Within HSE06 on r2SCAN geometries, an O atom (bonded to 3 Ga; 3.54 Å from the defect) at an O vacancy holding two H (charge +2; as one H on metal and a hydroxyl; the missing O was bonded to 2 Ga and 1 Zn; nearest metals Ga at 1.8 Å, Zn at 1.9 Å, Ga at 2.4 Å, In at 2.8 Å and Zn at 3.6 Å) in amorphous InGaZnO4 (cooled at 270 K/ps) (remark: such values missed their lab check; a learned potential made the glass; includes a lasting rearrangement of the glass) is found to have a ¹⁷O quadrupole coupling constant (C_Q) of 6.01 MHz. Within DFT (r2SCAN), an O atom (bonded to 1 In, 1 Ga and 1 Zn at 1.81 to 2.11 Å) in amorphous In-Ga-Zn oxide (In:Ga:Zn = 2:2:1) (defect-free, quenched sample 3) (remark: such values missed their lab check; a learned potential made the glass) is found to have a ¹⁷O quadrupole coupling constant (C_Q) of 4.60 MHz and an EFG tensor asymmetry of 0.81. An O atom (bonded to 4 In and 1 Ga; 2.63 Å from the defect) at interstitial H (charge -1; as H on metal; nearest metals Ga at 1.7 Å, In at 1.7 Å, Ga at 2.6 Å, In at 2.9 Å and In at 3.4 Å) in amorphous In-Ga oxide (In:Ga = 3:1) was studied in DFT (r2SCAN) (remark: such values missed their lab check; a learned potential made the glass; usually not the lowest form at this charge; includes a lasting rearrangement of the glass), where its ¹⁷O quadrupole coupling constant (C_Q) equals 1.85 MHz and its EFG tensor asymmetry equals 0.35. An O atom (bonded to 2 In and 2 Zn; 3.21 Å from the defect) at interstitial H (charge +1; as a hydroxyl; nearest metals Zn at 2.5 Å, In at 2.6 Å, Ga at 2.7 Å, In at 2.8 Å and Zn at 2.9 Å) in amorphous multicomponent oxide with In, Ga and Zn cations in a mole ratio of 1:1:4 was studied in LAK on r2SCAN geometries (remark: such values missed their lab check; a learned potential made the glass), where its ¹⁷O quadrupole coupling constant (C_Q) equals -1.54 MHz. Within LAK on r2SCAN geometries, an O atom (bonded to 3 Ga; 2.39 Å from the defect) at an O vacancy holding one H (charge +1; as H on metal; the missing O was bonded to 4 Ga; nearest metals Ga at 1.8 Å, Ga at 2.1 Å, Ga at 2.2 Å, Ga at 2.3 Å and Ga at 3.4 Å) in amorphous Ga2O3 (remark: such values missed their lab check; a learned potential made the glass) is found to have a ¹⁷O quadrupole coupling constant (C_Q) of 4.95 MHz. An O atom (bonded to 1 Ga and 2 Zn; 3.43 Å from the defect) at an O vacancy (charge 0; the missing O was bonded to 2 In and 2 Zn; nearest metals Zn at 1.7 Å, In at 1.8 Å, In at 2.5 Å, Zn at 2.6 Å and Zn at 3.5 Å) in amorphous In-Ga-Zn oxide (In:Ga:Zn = 1:1:2) was studied in LAK on r2SCAN geometries (remark: such values missed their lab check; a learned potential made the glass), where its ¹⁷O quadrupole coupling constant (C_Q) equals 4.44 MHz. Within DFT (r2SCAN), an O atom (bonded to 2 In and 2 Zn; 3.56 Å from the defect) at an O vacancy holding two H (charge 0; as two H on metals; the missing O was bonded to 2 In, 1 Ga and 1 Zn; nearest metals Zn at 1.9 Å, In at 2.2 Å, Ga at 2.3 Å, In at 2.6 Å and Zn at 3.1 Å) in amorphous multicomponent oxide with In, Ga and Zn cations in a mole ratio of 2:1:2 (remark: such values missed their lab check; a learned potential made the glass; includes a lasting rearrangement of the glass) is found to have a ¹⁷O quadrupole coupling constant (C_Q) of -1.02 MHz and an EFG tensor asymmetry of 0.75. Within LAK on r2SCAN geometries, an O atom (bonded to 2 In and 1 Ga; 3.24 Å from the defect) at an O vacancy holding one H (charge -1; as H on metal; the missing O was bonded to 2 In and 1 Ga; nearest metals In at 2.0 Å, In at 2.3 Å, Ga at 2.4 Å, Ga at 3.0 Å and Zn at 3.5 Å) in amorphous multicomponent oxide with In, Ga and Zn cations in a mole ratio of 3:1:2 (remark: such values missed their lab check; a learned potential made the glass; metals trap two of the electrons, and in HSE06 such forms are almost never as stable as charge +1) is found to have a ¹⁷O quadrupole coupling constant (C_Q) of 6.06 MHz. Within DFT (r2SCAN), an O atom (bonded to 2 In and 2 Ga; 3.13 Å from the defect) at interstitial H (charge -1; as a hydroxyl; nearest metals Ga at 2.4 Å, Ga at 2.5 Å, Ga at 2.9 Å, In at 3.1 Å and Ga at 3.3 Å) in amorphous multicomponent oxide with In, Ga and Zn cations in a mole ratio of 1:4:1 (remark: such values missed their lab check; a learned potential made the glass; metals trap two of the electrons, and in HSE06 such forms are almost never as stable as charge +1) is found to have a ¹⁷O quadrupole coupling constant (C_Q) of 2.66 MHz and an EFG tensor asymmetry of 0.81. An O atom (bonded to 4 In; 3.09 Å from the defect) at interstitial H (charge +1; as a hydroxyl; nearest metals In at 2.6 Å, In at 2.7 Å, In at 2.8 Å, Ga at 2.8 Å and In at 3.0 Å) in amorphous multicomponent oxide with In, Ga and Zn cations in a mole ratio of 3:1:1 was studied in HSE06 on r2SCAN geometries (remark: such values missed their lab check; a learned potential made the glass; the sign means little, as η is near 1), where its ¹⁷O quadrupole coupling constant (C_Q) equals 1.00 MHz. An O atom (bonded to 4 In; 2.91 Å from the defect) at interstitial H (charge -1; as a hydroxyl; nearest metals Zn at 2.3 Å, In at 2.6 Å, In at 2.8 Å, Zn at 2.9 Å and In at 2.9 Å) in amorphous In-Ga-Zn oxide (In:Ga:Zn = 5:1:6) was studied in LAK on r2SCAN geometries (remark: such values missed their lab check; a learned potential made the glass; it may ionize in a larger cell; metals trap two of the electrons, and in HSE06 such forms are almost never as stable as charge +1), where its ¹⁷O quadrupole coupling constant (C_Q) equals -3.30 MHz. Within LAK on r2SCAN geometries, an O atom (bonded to 2 Ga and 2 Zn; 3.54 Å from the defect) at an O vacancy holding one H (charge +1; as H on metal; the missing O was bonded to 3 Ga; nearest metals Ga at 1.7 Å, Ga at 1.9 Å, Ga at 2.0 Å, Zn at 3.5 Å and Zn at 3.5 Å) in amorphous multicomponent oxide with In, Ga and Zn cations in a mole ratio of 1:3:2 (remark: such values missed their lab check; a learned potential made the glass; the sign means little, as η is near 1) is found to have a ¹⁷O quadrupole coupling constant (C_Q) of -3.11 MHz. An O atom (bonded to 2 In and 1 Ga; 2.76 Å from the defect) at interstitial H (charge -1; as H on metal; nearest metals Zn at 1.7 Å, In at 2.0 Å, Ga at 2.7 Å, In at 3.2 Å and In at 3.3 Å) in amorphous multicomponent oxide with In, Ga and Zn cations in a mole ratio of 2:1:1 was studied in DFT (r2SCAN) (remark: such values missed their lab check; a learned potential made the glass; usually not the lowest form at this charge), where its ¹⁷O quadrupole coupling constant (C_Q) equals 4.79 MHz and its EFG tensor asymmetry equals 0.67. An O atom (bonded to 2 In, 1 Ga and 1 Zn; 3.65 Å from the defect) at interstitial H (charge -1; as a hydroxyl; nearest metals Zn at 2.7 Å, Ga at 2.7 Å, Zn at 2.7 Å, In at 2.8 Å and In at 3.0 Å) in amorphous multicomponent oxide with In, Ga and Zn cations in a mole ratio of 4:2:3 was studied in LAK on r2SCAN geometries (remark: such values missed their lab check; a learned potential made the glass; metals trap two of the electrons, and in HSE06 such forms are almost never as stable as charge +1; includes a lasting rearrangement of the glass), where its ¹⁷O quadrupole coupling constant (C_Q) equals -1.41 MHz.